Simulation summary

1. monoclinic Sr2ScIrO6 [No. 12]: r2SCAN enthalpy of formation -2.64 eV/atom
2. (001) monoclinic Li2SnS3 surface [No. 15]: r²SCAN+rVV10 γ_surf 0.57 J/m^2
3. triclinic Mg2Zr5O12 [No. 2]: r2SCAN ρ 5.20 g cm⁻³, ΔE vs. competing phases 44 meV/atom, cohesive energy Ec 7.01 eV/atom
4. monoclinic LiFeGe2O6 [No. 15]: r²SCAN+U elastic shear modulus 52 GPa, Young's modulus 132 GPa
5. monoclinic V2As4O15 [No. 4]: r2SCAN hole polaron level above the VBM 1.88 eV, self-trapping energy EST of a hole 0.692 eV
6. tetragonal Bi2RuO6 [No. 136]: r2SCAN ρ 8.20 g cm⁻³, ΔE vs. competing phases 67 meV/atom, cohesive energy Ec 4.20 eV/atom, density of states at the Fermi energy 0.21 per eV per atom
7. orthorhombic Hf2ZrN4 [No. 63]: r²SCAN+rVV10 enthalpy of formation -1.93 eV/atom
8. Tm3Mg2Al [Cmmm]: r2SCAN enthalpy of formation -0.22 eV/atom
9. triclinic CeHf7O16 [No. 2]: HSE06 computed E_gap 3.83 eV
10. BaTaS3 [P63/mmc]: r²SCAN+rVV10 net magnetic moment μ 0.00 μB/atom
11. tetragonal PdCu2 [No. 139]: r²SCAN with the RPA's correction average vacancy-set energy with RPA correction 1.04 eV
12. (0001) hexagonal MnAl2Si surface [No. 194]: r2SCAN γ_surf 1.57 J/m^2
13. Hf2ZrGeO8 [I-42m]: HSE06 computed Eg (direct) 6.11 eV, ρ 8.29 g cm⁻³, ΔE vs. competing phases 15 meV/atom
14. monoclinic Rb16K7SrRh8Cl48 [No. 8]: r2SCAN (remark: the magnetic order is undecided) net magnetic moment μ 0.01 μB/atom
15. (100) orthorhombic BiSc3Te2 surface [No. 63]: r²SCAN+rVV10 workfunction 3.43 eV
16. Bi3Sb [R3m], neutral Bi vacancy: r2SCAN vacancy-induced Δμ_tot 0.00 Bohr magnetons
17. monoclinic Ca4Al2Si2O11 [No. 5]: HSE06 computed E_gap 6.57 eV
18. orthorhombic NiIr2 [No. 71], helium interstitial (He_i): r2SCAN binding energy (BE) of one additional He atom -4.88 eV, ΔV_rel(He_i) 7.1 Å³, net cell magnetic moment change ΔM for one added He atom 1.58 Bohr magnetons
19. rhombohedral Tl2Zn3F8 [No. 166]: HSE06 computed Eg (direct) 5.22 eV
20. NaCu9Ge4 [I4/mcm]: r2SCAN V/N 14.1 Å3/atom
21. cubic Si3As4 [No. 215]: r2SCAN V/N 21.7 Å3/atom
22. K2NiF4-type K2ZnF4: r²SCAN+rVV10 enthalpy of formation -2.92 eV/atom
23. monoclinic ordered In1.75Ga0.25O3 [No. 15]: an optimally tuned hybrid with spin-orbit coupling computed E_gap 3.14 eV
24. (110) cubic Ta2NbRe surface [No. 225]: r2SCAN workfunction 4.64 eV
25. (041) orthorhombic SmBr3 surface [No. 63]: r²SCAN+rVV10 γ_surf 0.19 J/m^2
26. MnAsSe3 [C2/m], (001) surface: r²SCAN+rVV10 γ_surf 0.14 J/m^2
27. cubic Bi [No. 225], NSP calculation: r2SCAN enthalpy of formation 0.31 eV/atom
28. cubic CaNi27Si26 [No. 221]: r2SCAN enthalpy of formation -0.23 eV/atom
29. orthorhombic Ti3NbC4 [No. 65]: r2SCAN elongation of the Wulff polyhedron 1.03, equilibrium crystal shape (ECS) flatness 1, mean specific surface energy of the Wulff polyhedron 1.65 J/m^2, energy of formation of a 5 nm nanocrystal -0.764 eV/atom, sphericity Ψ of the equilibrium particle shape 0.81
30. orthorhombic Al5Ge [No. 65], hydrogen interstitial (H_i): r2SCAN ΔV_rel(H_i) 4.9 Å³, net cell magnetic moment change ΔM for one added H atom 0.00 Bohr magnetons
31. orthorhombic Ti3SnO8 [No. 71], aluminum-on-titanium substitution (Al_Ti): derived from HSE06, and from the study of a defect (r²SCAN, against HSE06's band edges) distance from the dopant's acceptor transition level to the nearer of the VBM and CBM 0.38 eV
32. orthorhombic Sc3SbO7 [No. 20]: HSE06 computed Eg (direct) 5.38 eV